Simulation summary

- Ca2CuO3 (space group Immm), bismuth incorporated on the calcium sublattice, 1 in every 10 substituted: r²SCAN DOS within ~0.4 eV of E_F 0.180 states/eV per atom
- Zn2SSe (space group Pm), antimony incorporated on the sulfur sublattice (site 1 of 3), 1 in every 6 substituted: r²SCAN (remark: doubtful) total spin magnetic moment of the cell 0.333 μB, maximum local spin moment 0.090 μB
- Co2Ni4Cu3Pt (space group C2): GGA-PBEsol enthalpy of formation 0.02 eV/atom
- Hf3Co2Ga4 (space group P3), neutral hafnium on the gallium site (12-fold site), supercell size: 27 atoms, reference: pure elements: GGA-PBEsol defect formation energy 1.05 eV
- TiRhCoZn (110) (space group F-43m), film 4.2 angstroms in thickness: r²SCAN surface energy per unit area 2.18 J m-2
- MgZnO2 (space group I-42d), Li substituting for Zn, under +0.75% of biaxial strain in the (001) plane, 25% Li: GGA-PBEsol lattice parameter along the a axis 4.576 Å, unit-cell edge length c 8.981 Å, ⟨d_NN⟩ (dopant site, 4-fold coordination) 1.987 Å, relative change in volume per atom -0.997 %
- Ir2CoAl (11-20) (space group P3m1), film 4.1 angstroms in thickness: GGA-PBEsol net spin moment 0.27 Bohr magnetons per atom
- Zr3S5Te (space group P31m), sheet, 3 layers: HSE06+D3 cleaving energy 0.23 J m-2